Simulation summary

1. cubic Br6 Nb1 Rb1 [#216]: r2SCAN+rVV10 electron occupation of the 4p subshell per rubidium atom 6.0, centroid of the occupied Rb 4p PDOS (E_VBM = 0) -9.52 eV, electron occupation of the 4d subshell per niobium atom 3.6, electron occupation of the 4p subshell per bromine atom 5.3, centroid of the occupied Br 4p PDOS (E_VBM = 0) -1.68 eV
2. monoclinic Ba1 In3 Sn2 [#12]: r2SCAN electron occupation of the 5s subshell per tin atom 1.4, Sn 5s-band center vs. EF (occupied states) -7.38 eV, electron occupation of the 5p subshell per tin atom 3.0, Sn 5p-band center vs. EF (occupied states) -2.68 eV
3. monoclinic As1 La6 S2 Te3 [#12]: r2SCAN+rVV10 electron occupation of the 5d subshell per lanthanum atom 2.1, electron occupation of the 4f subshell per lanthanum atom 0.2, La 4f-band center vs. EF (occupied states) -2.27 eV, electron occupation of the 4s subshell per arsenic atom 1.4, As 4s-band center vs. EF (occupied states) -10.66 eV, electron occupation of the 4p subshell per arsenic atom 3.7
4. monoclinic C₁₁H₁₄BCoF₄ [#9]: r2SCAN+rVV10 electron occupation of the 1s subshell per hydrogen atom 0.7, centroid of the occupied H 1s PDOS (E_VBM = 0) -5.73 eV, electron occupation of the 2p subshell per fluorine atom 5.6, centroid of the occupied F 2p PDOS (E_VBM = 0) -4.20 eV
5. C12H12CuN10O6 [P-1]: r2SCAN+rVV10 electron occupation of the 3d subshell per copper atom 9.3, centroid of the occupied Cu 3d PDOS (E_VBM = 0) -2.09 eV, electron occupation of the 2p subshell per carbon atom 2.8, centroid of the occupied C 2p PDOS (E_VBM = 0) -5.24 eV, electron occupation of the 2p subshell per oxygen atom 4.5, centroid of the occupied O 2p PDOS (E_VBM = 0) -3.53 eV
6. CuPuZrS4 [Imma]: r2SCAN electron occupation of the 3d subshell per copper atom 9.7, Cu 3d-band center vs. EF (occupied states) -1.96 eV, electron occupation of the 6d subshell per plutonium atom 2.1, electron occupation of the 5f subshell per plutonium atom 5.3, Pu 5f-band center vs. EF (occupied states) -0.92 eV, electron occupation of the 4d subshell per zirconium atom 2.6
7. DyAgGe [P-62m]: r2SCAN electron occupation of the 5d subshell per dysprosium atom 2.2, Dy 5d-band center vs. EF (occupied states) -2.67 eV, electron occupation of the 4d subshell per silver atom 9.7, Ag 4d-band center vs. EF (occupied states) -5.34 eV, electron occupation of the 4s subshell per germanium atom 1.4, Ge 4s-band center vs. EF (occupied states) -8.88 eV
8. rhombohedral Mg3 Sc4 Sn1 [#166]: r2SCAN electron occupation of the 3d subshell per scandium atom 2.1, Sc 3d-band center vs. EF (occupied states) -1.15 eV, electron occupation of the 5s subshell per tin atom 1.5, Sn 5s-band center vs. EF (occupied states) -7.95 eV, electron occupation of the 5p subshell per tin atom 3.6, Sn 5p-band center vs. EF (occupied states) -2.77 eV
9. tetragonal Ca2 Ge1 Mg1 N1 [#123]: r2SCAN electron occupation of the 4s subshell per germanium atom 1.7, Ge 4s-band center vs. EF (occupied states) -7.44 eV, electron occupation of the 4p subshell per germanium atom 4.0, Ge 4p-band center vs. EF (occupied states) -0.95 eV, electron occupation of the 2p subshell per nitrogen atom 4.9, N 2p-band center vs. EF (occupied states) -2.02 eV
10. triclinic Ni1 Pd2 Sn8 [#2]: r2SCAN electron occupation of the 3d subshell per nickel atom 8.9, Ni 3d-band center vs. EF (occupied states) -2.25 eV, electron occupation of the 4d subshell per palladium atom 9.3, Pd 4d-band center vs. EF (occupied states) -3.71 eV, electron occupation of the 5s subshell per tin atom 1.6, Sn 5s-band center vs. EF (occupied states) -7.04 eV
11. trigonal Bi1 O6 Rh1 Te1 [#163]: r2SCAN electron occupation of the 6s subshell per bismuth atom 1.8, centroid of the occupied Bi 6s PDOS (E_VBM = 0) -9.15 eV, electron occupation of the 6p subshell per bismuth atom 1.2, centroid of the occupied Bi 6p PDOS (E_VBM = 0) -5.35 eV, electron occupation of the 4d subshell per rhodium atom 7.3, centroid of the occupied Rh 4d PDOS (E_VBM = 0) -2.31 eV
12. tetragonal Al1 Ir2 Mg1 [#123]: r2SCAN electron occupation of the 5d subshell per iridium atom 8.4, Ir 5d-band center vs. EF (occupied states) -2.52 eV, electron occupation of the 3p subshell per aluminum atom 2.4, Al 3p-band center vs. EF (occupied states) -4.07 eV
13. orthorhombic Cr2 Mn10 Y1 [#63]: r2SCAN electron occupation of the 4d subshell per yttrium atom 2.4, Y 4d-band center vs. EF (occupied states) -2.02 eV, electron occupation of the 3d subshell per chromium atom 5.1, Cr 3d-band center vs. EF (occupied states) -2.39 eV, electron occupation of the 3d subshell per manganese atom 5.6, Mn 3d-band center vs. EF (occupied states) -3.06 eV
14. cubic Au3 Bi4 Ce3 [#220]: r2SCAN+rVV10 electron occupation of the 6s subshell per bismuth atom 1.7, centroid of the occupied Bi 6s PDOS (E_VBM = 0) -10.89 eV, electron occupation of the 6p subshell per bismuth atom 3.6, centroid of the occupied Bi 6p PDOS (E_VBM = 0) -2.42 eV
15. Na2Zr4(AsO4)3(PO4)3 [R32]: r2SCAN electron occupation of the 3p subshell per phosphorus atom 1.0, centroid of the occupied P 3p PDOS (E_VBM = 0) -5.00 eV, electron occupation of the 2p subshell per oxygen atom 5.0, centroid of the occupied O 2p PDOS (E_VBM = 0) -2.48 eV
16. GdPtSbO6 [P312]: r2SCAN electron occupation of the 5d subshell per gadolinium atom 1.0, centroid of the occupied Gd 5d PDOS (E_VBM = 0) -3.69 eV, electron occupation of the 4f subshell per gadolinium atom 7.1, centroid of the occupied Gd 4f PDOS (E_VBM = 0) -3.22 eV, electron occupation of the 5d subshell per platinum atom 7.6, centroid of the occupied Pt 5d PDOS (E_VBM = 0) -3.50 eV